Simulation summary

According to DFT-PBEsol, an ordered Sc0.5In0.5N(10-10) slab in R-3m (4.7 Å thick film) has a work function of 3.66 eV. At the DFT-PBEsol level, an ordered TiSi0.5Ge1.5(100) slab in C2 (8.7 Å thick film) shows a work function of 4.30 eV. According to optB88-vdW, a sheet of FeOCl in Pmmn (2 layers) (remark: not the ground state) has a work function of 6.66 eV. According to DFT-PBE, the (100) surface of SrAu2As2 in P4/nmm (4.5 Å film) has a work function of 3.89 eV. According to DFT (LDA), a nanosheet of GeIn2Te4 in R-3m (1 monolayer) has a work function of 5.37 eV. According to DFT-r2SCAN, an Al4Cu3(100) slab in C2/m (13.1 Å thick film) has a work function of 4.38 eV. According to DFT-PBE, a Ga3Nb(100) slab in I4/mmm (7.5 Å thick film) has a work function of 4.20 eV. At the vdW-DF-cx level, a monoclinic NaNiO2(100) slab (10.0 Å thick film) shows a work function of 4.95 eV. According to PBE+D3(BJ), a nanosheet of bulk Janus 3R-MoSSe (5 ML) (remark: doubtful) has a work function of 5.92 eV. At the WC level, an Al2Ru(110) slab in I4/mmm (17.7 Å thick film) shows a work function of 4.51 eV. According to vdW-DF-C09, a Bi2In2Ni3(001) slab in C2/m (10.2 Å thick film) has a work function of 4.13 eV. According to DFT-PBE, a hexagonal Ni3Sn(0001) slab (8.5 Å thick film) has a work function of 4.73 eV.